Relaxed structures from a DFT study of these cases:
- trimethylaluminium adsorbed on a disordered RuO2 layer on Ru(0001), with 3.8 OH per nm² (a model of ruthenium's native oxide)
- the reaction AlMe3 → AlMe2* + Me* (AlMe3 = trimethylaluminium) on a disordered RuO2 layer on Ru(0001), with 3.8 OH per nm² (a model of ruthenium's native oxide)
- the reaction O-H* + AlMe3 → O-AlMe2* + CH4 (AlMe3 = trimethylaluminium) on a disordered RuO2 layer on Ru(0001), with 3.8 OH per nm² (a model of ruthenium's native oxide)
- the reaction AlMe3 → C3H8Al* + H* (by C-H scission; AlMe3 = trimethylaluminium) on a disordered RuO2 layer on Ru(0001), with 3.8 OH per nm² (a model of ruthenium's native oxide)

They can include metastable forms and reference structures, such as a clean host or a free molecule. Learned potentials proposed many of the starting structures, and made any amorphous part.

A slab (AlC3H15O35Ru91, net moment 4.9 μB), relaxed in r2SCAN+rVV10 with the first 25 atoms held:
145
Lattice="13.485 0 0 -6.7425 11.6784 0 0 0 30" pbc="T T F"
Ru 1.348 0.779 6
Ru 4.045 0.779 6
Ru 6.742 0.779 6
Ru 9.44 0.779 6
Ru 12.136 0.779 6
Ru 0 3.114 6
Ru 2.697 3.114 6
Ru 5.394 3.114 6
Ru 8.091 3.114 6
Ru 10.788 3.114 6
Ru -1.348 5.45 6
Ru 1.348 5.45 6
Ru 4.045 5.45 6
Ru 6.742 5.45 6
Ru 9.44 5.45 6
Ru -2.697 7.786 6
Ru 0 7.786 6
Ru 2.697 7.786 6
Ru 5.394 7.786 6
Ru 8.091 7.786 6
Ru -4.045 10.121 6
Ru -1.348 10.121 6
Ru 1.348 10.121 6
Ru 4.045 10.121 6
Ru 6.742 10.121 6
Ru 5.382 1.563 8.034
Ru 1.338 3.9 8.024
Ru 4.037 3.9 8.038
Ru 9.43 3.882 8.016
Ru -2.68 6.231 8.028
Ru -0.019 6.246 8.032
Ru 2.729 6.236 8.048
Ru 1.352 8.564 8.029
Ru 6.75 8.556 8.024
Ru -5.365 10.911 8.038
Ru -2.703 10.896 8.037
Ru 0.001 10.9 8.049
Ru 0.003 1.538 8.063
Ru 8.097 1.55 8.065
Ru 10.782 1.542 8.068
Ru 2.67 1.566 8.069
Ru -1.36 3.894 8.052
Ru 6.744 3.882 8.061
Ru 5.411 6.213 8.074
Ru 8.077 6.246 8.064
Ru -4.043 8.547 8.062
Ru -1.36 8.563 8.05
Ru 4.078 8.59 8.066
Ru 2.719 10.888 8.095
Ru 5.396 10.913 8.073
Ru 9.432 5.425 10.041
Ru 1.339 5.528 10.021
Ru 6.674 0.75 10.105
Ru 4.027 0.862 10.106
Ru 5.382 3.09 10.111
Ru 8.09 3.057 10.117
Ru 10.741 3.091 10.052
Ru -0.03 3.181 10.064
Ru 2.603 3.167 10.135
Ru 6.768 5.36 10.142
Ru -2.675 7.711 10.108
Ru -0.025 7.812 10.11
Ru 2.781 7.793 10.095
Ru -3.934 10.05 10.142
Ru 1.257 10.033 10.125
Ru -1.289 10.142 10.112
Ru 6.828 10.24 10.063
Ru 1.313 0.827 10.182
Ru 9.433 0.848 10.198
Ru 12.166 0.813 10.178
Ru -1.304 5.436 10.168
Ru 4.096 5.455 10.152
Ru 5.424 7.689 10.162
Ru 8.178 7.783 10.182
Ru 4.252 10.052 10.277
O 2.601 10.759 11.377
O -0.607 4.23 11.76
O 8.86 2.117 11.936
O 9.447 5.069 11.94
O 6.523 0.508 12.009
O 3.953 1.336 11.98
O 1.158 6.079 11.981
O -2.978 9.825 11.973
O 2.224 3.473 12.102
O 5.678 7.379 12.077
O 2.97 7.949 12.067
O 1.248 1.012 12.203
O 11.85 1.137 12.2
O 6.846 4.827 12.25
O 8.388 7.649 12.223
Ru 6.782 8.941 12.247
O 5.035 9.955 12.222
Ru 4.092 3.283 12.351
O 4.128 5.3 12.363
Ru 6.456 11.373 12.371
Ru -3.942 11.548 12.407
Ru 6.842 2.386 12.452
Ru -0.327 7.486 12.646
Ru 1.653 9.345 12.631
Ru -2.182 5.439 12.677
Ru -0.892 10.367 12.759
Ru -3.129 8.046 12.926
O -5.482 10.316 12.897
Ru 0.832 4.539 13.14
Ru 2.627 6.444 13.239
O 10.951 3.659 13.347
Ru 8.221 5.796 13.278
Ru 5.742 5.987 13.446
O 5.337 2.739 13.569
O -0.588 5.819 13.747
O -1.431 8.657 13.683
O 0.712 10.546 13.722
Ru 12.032 2.09 13.837
Ru 9.282 2.702 13.772
O 1.26 7.82 13.801
O -2.396 11.358 13.846
O -3.394 6.382 13.893
H 4.665 0.587 13.99
O 0.09 3.011 14.035
H 7.717 0.662 14.089
O 7.625 1.632 14.213
O 8.359 4.184 14.288
O 12.866 0.284 14.386
O 4.243 7.017 14.358
O 2.248 4.907 14.588
O 7.137 6.823 14.622
C -3.919 8.83 14.725
H 8.508 8.591 14.761
H -3.721 9.894 14.772
H 5.453 11.424 14.827
O 10.515 1.864 14.907
H 5.803 3.875 14.959
O 5.706 4.821 15.138
H 4.186 6.797 15.301
H 1.824 5.226 15.397
H -3.359 8.289 15.486
Al 6.733 5.927 16.206
H 9.208 5.393 16.635
H 5.266 8.036 16.734
C 8.265 5.14 17.129
H 8.212 4.047 17.15
C 5.468 7.069 17.207
H 4.5 6.591 17.403
H 8.336 5.483 18.165
H 5.879 7.298 18.195

A slab (AlC3H15O35Ru91, net moment 5.7 μB), relaxed in r2SCAN+rVV10 with the first 25 atoms held:
145
Lattice="13.485 0 0 -6.7425 11.6784 0 0 0 30" pbc="T T F"
Ru 1.348 0.779 6
Ru 4.045 0.779 6
Ru 6.742 0.779 6
Ru 9.439 0.779 6
Ru 12.136 0.779 6
Ru 0 3.114 6
Ru 2.697 3.114 6
Ru 5.394 3.114 6
Ru 8.091 3.114 6
Ru 10.788 3.114 6
Ru -1.349 5.45 6
Ru 1.348 5.45 6
Ru 4.045 5.45 6
Ru 6.742 5.45 6
Ru 9.439 5.45 6
Ru -2.697 7.786 6
Ru 0 7.786 6
Ru 2.697 7.786 6
Ru 5.394 7.786 6
Ru 8.091 7.786 6
Ru -4.046 10.121 6
Ru -1.349 10.121 6
Ru 1.348 10.121 6
Ru 4.045 10.121 6
Ru 6.742 10.121 6
Ru 5.383 1.562 8.029
Ru 1.335 3.901 8.026
Ru 4.035 3.901 8.038
Ru 9.431 3.878 8.016
Ru -2.68 6.225 8.022
Ru -0.019 6.246 8.035
Ru -4.043 8.543 8.042
Ru -1.346 8.565 8.05
Ru 1.354 8.573 8.046
Ru 6.744 8.556 8.018
Ru -5.376 10.917 8.032
Ru -2.702 10.89 8.033
Ru 0.005 1.541 8.068
Ru 8.098 1.548 8.065
Ru 10.782 1.546 8.073
Ru 2.667 1.564 8.069
Ru -1.361 3.898 8.057
Ru 6.745 3.879 8.058
Ru 2.729 6.238 8.053
Ru 5.409 6.208 8.077
Ru 8.074 6.237 8.054
Ru 4.075 8.587 8.072
Ru 0.002 10.893 8.063
Ru 2.716 10.888 8.093
Ru 5.394 10.914 8.067
Ru 9.441 5.419 10.034
Ru 1.344 5.53 10.031
Ru 6.68 0.754 10.107
Ru 4.031 0.865 10.1
Ru 5.395 3.084 10.107
Ru 8.092 3.051 10.117
Ru 10.742 3.093 10.058
Ru -0.036 3.189 10.075
Ru 2.592 3.164 10.123
Ru 6.774 5.354 10.142
Ru -2.693 7.734 10.09
Ru -0.011 7.807 10.129
Ru 2.771 7.795 10.108
Ru 8.165 7.776 10.13
Ru -3.986 10.062 10.1
Ru -1.3 10.13 10.143
Ru 6.827 10.249 10.055
Ru 1.312 0.832 10.214
Ru 9.433 0.841 10.199
Ru 12.165 0.81 10.179
Ru -1.304 5.443 10.172
Ru 4.1 5.454 10.163
Ru 5.427 7.689 10.157
Ru 1.253 10.042 10.162
Ru 4.257 10.053 10.278
O 2.623 10.781 11.39
O -0.611 4.273 11.775
O -2.78 9.859 11.82
O 9.509 5.101 11.946
O 6.555 0.571 12.028
O 3.995 1.312 11.977
O 8.837 2.187 11.957
O 1.192 6.089 11.999
O 2.224 3.478 12.093
O 5.693 7.392 12.077
O 8.432 7.636 12.142
O 2.956 7.977 12.077
O 11.897 1.116 12.204
Ru 6.835 8.935 12.234
O 5.103 9.959 12.193
O 1.303 1.021 12.252
Ru 4.093 3.278 12.31
O 6.879 4.82 12.264
O 4.155 5.292 12.392
Ru 6.533 11.37 12.377
Ru -3.911 11.51 12.352
Ru 6.827 2.465 12.469
Ru -3.025 8.017 12.636
Ru -2.15 5.488 12.723
Ru -0.3 7.5 12.676
Ru 1.699 9.398 12.743
Ru -0.854 10.414 12.738
O -5.393 10.261 12.908
Ru 0.852 4.546 13.149
O 10.977 3.672 13.333
Ru 8.255 5.85 13.257
Ru 2.668 6.441 13.257
Ru 5.793 6.011 13.445
O 5.269 2.73 13.611
O -1.462 8.691 13.585
Ru 12.06 2.095 13.821
Ru 9.289 2.766 13.781
O -0.538 5.826 13.793
O -3.4 6.517 13.833
O 1.274 7.838 13.846
O 0.636 10.587 13.818
O -2.454 11.261 13.854
H 3.981 9.413 13.977
H 4.561 0.485 14.089
H 7.678 0.755 14.134
O 0.114 3.019 14.055
O 7.611 1.729 14.241
C 3.066 9.947 14.24
H 3.251 11.021 14.208
O 12.927 0.308 14.383
O 8.391 4.266 14.375
O 4.266 6.947 14.384
O 7.181 6.936 14.423
O 2.304 4.874 14.569
H 5.509 3.827 14.73
O 10.521 1.881 14.873
H 5.553 11.426 14.853
O 5.845 4.693 15.091
H 6.801 4.505 15.227
H 2.58 9.682 15.184
H 1.933 5.196 15.402
H 6.345 9.346 15.361
Al 4.184 7.994 15.784
C 5.739 9.072 16.229
H 1.749 7.48 16.394
H 5.454 9.988 16.758
H 6.412 8.522 16.894
C 2.687 7.572 16.951
H 2.865 6.62 17.464
H 2.53 8.323 17.729
